B$_{2}$Ti (P6/mmm, #191), vacancy-assisted Co migration, on the Ti sublattice, in a pair with one Ti vacancy
functional: r2SCAN
Bader charge of Co (at the transition state): 0.43 e
magnetic moment of Co (at the transition state): 1.69 μB
relaxation volume (at the transition state): 2.8 Å³
shortest Co-B distance (at the transition state): 2.19 Å
shortest Co-Ti distance (at the transition state): 2.45 Å

clean Si-Co-Si trilayer-terminated CoSi$_{2}$(111), surface Co atom (bonded to 7 Si, and to W of the adsorbate; 0.2 Å below the adsorbate-free surface's top heavy atom) beside reacted WF6 (split into F5W (on Co and Si) and F (on Si)), at a coverage of 0.91/nm²
functional: r2SCAN on r2SCAN+rVV10 geometries
remark: other products may be lower
Bader charge of Co (ground state): -1.06 e
Bader charge of Co (with the core hole, counting its charge): -0.84 e

RuTi (Pm$\bar{3}$m, #221), vacancy-assisted Co migration, on the Ru sublattice, in a pair with one Ru vacancy
functional: r2SCAN
Bader charge of Co (at the transition state): -0.98 e
magnetic moment of Co (at the transition state): 1.42 μB
relaxation volume (at the transition state): -0.3 Å³
shortest Co-Ti distance (at the transition state): 2.60 Å
shortest Co-Ru distance (at the transition state): 3.00 Å

HfN (Fm$\bar{3}$m, #225), vacancy-assisted Co migration, on the Hf sublattice, in a pair with one Hf vacancy
functional: r2SCAN
Bader charge of Co (in the lowest state): 0.81 e
magnetic moment of Co (in the lowest state): 1.94 μB
relaxation volume (in the lowest state): -5.5 Å³
shortest Co-N distance (in the lowest state): 2.21 Å

Co atom dissolved interstitially in amorphous HfSiO$_{4}$, q = -1, average of the lowest-energy sites of the cells
functional: r2SCAN
remark: a learned potential made the glass
Bader charge of Co: 0.18 e
net spin moment: 1.3 μB

clean Co(0001), surface Co atom (bonded to H and 9 Co, and to As of the adsorbate; 0.1 Å above the adsorbate-free surface's top heavy atom) beside reacted AsH3 (split into As (on Co) and 3 × H (on Co)), at a coverage of 1.19/nm²
functional: r2SCAN on r2SCAN+rVV10 geometries
remark: other products may be lower
Bader charge of Co (ground state): 0.09 e
Bader charge of Co (with the core hole, counting its charge): -0.03 e
local spin moment of Co (ground state): 1.68 μB
local spin moment of Co (with the core hole): 0.30 μB

NZr (Fm$\bar{3}$m, #225), point defect Co$_\text{Zr}$
functional: r2SCAN
Bader charge of Co: 0.82 e
magnetic moment of Co: 1.99 μB
relaxation volume: -3.4 Å³
shortest Co-N distance: 2.32 Å

p(2×2)-O/Ir(111) (0.25 ML, fcc hollow), Co atom (bonded to 7 C, and to 2 Ir of the surface) of intact adsorbed CoCp(CO)2, at a coverage of 0.98/nm²
functional: r2SCAN on r2SCAN+rVV10 geometries
remark: partly dissociated, with a bond stretched by over 18%; at best metastable, as a reacted form is lower; a bond of the surface opens
Bader charge of Co (ground state): 0.59 e
Bader charge of Co (with the core hole, counting its charge): 0.44 e
adsorbate's gain of Bader electrons with the core hole (which overstates the charge transfer): 1.02

single Co atom on free-standing monolayer 1H-WS$_{2}$ with one S of the top layer substituted by O, adsorption site on approach from below
functional: r2SCAN+rVV10
Bader charge of Co: 0.50 e
Hirshfeld moment of Co: 1.12 μB
net spin moment: 1 μB
shortest Co-S distance: 2.10 Å
shortest Co-W distance: 2.52 Å

Re (P6$_{3}$/mmc, #194), vacancy-assisted Co migration, on the Re sublattice, in a pair with one Re vacancy
functional: r2SCAN
Bader charge of Co (in the lowest state): -0.12 e
magnetic moment of Co (in the lowest state): 0.0 μB
relaxation volume (in the lowest state): -9.0 Å³
shortest Co-Re distance (in the lowest state): 2.67 Å

Ru (Fm$\bar{3}$m, #225), Co_Ru at the (111) intrinsic stacking fault
functional: r2SCAN
Bader charge of Co (on the site nearest the fault plane): 0.19 e
distance from Co to its nearest atom (on the site nearest the fault plane): 2.602 Å
Bader charge of Co (far from the fault): 0.22 e
distance from Co to its nearest atom (far from the fault): 2.664 Å
relaxation volume (far from the fault): -2.2 Å³

Co adatom on a free-standing GaS monolayer containing a single top-layer S vacancy, adsorbed from above
functional: r2SCAN+rVV10
Bader charge of Co: -0.08 e
Hirshfeld moment of Co: 1.40 μB
net spin moment: 1 μB
shortest Co-Ga distance: 2.34 Å

CW (P$\bar{6}$m2, #187), Co interstitial migration
functional: r2SCAN
Bader charge of Co (at the transition state): -0.21 e
magnetic moment of Co (at the transition state): 0.76 μB
relaxation volume (at the transition state): 12.8 Å³
shortest Co-C distance (at the transition state): 1.90 Å
shortest Co-W distance (at the transition state): 2.23 Å

Co atom dissolved interstitially in amorphous CaMgSi$_{2}$O$_{6}$, q = +1, average of the lowest-energy sites of the cells
functional: r2SCAN
remark: a learned potential made the glass
Bader charge of Co: 0.77 e
net spin moment: 2 μB

CNb (Fm$\bar{3}$m, #225), vacancy-assisted Co migration, on the C sublattice, in a pair with one C vacancy
functional: r2SCAN
Bader charge of Co (in the lowest state): -1.17 e
magnetic moment of Co (in the lowest state): 0.0 μB
relaxation volume (in the lowest state): 6.2 Å³
shortest Co-Nb distance (in the lowest state): 2.34 Å

CMo$_{2}$ (Pbcn, #60), Co interstitial migration, lattice constants a < c < b
functional: r2SCAN
Bader charge of Co (in the lowest state): -0.44 e
magnetic moment of Co (in the lowest state): 0.0 μB
relaxation volume (in the lowest state): 11.2 Å³
shortest Co-C distance (in the lowest state): 2.01 Å
shortest Co-Mo distance (in the lowest state): 2.20 Å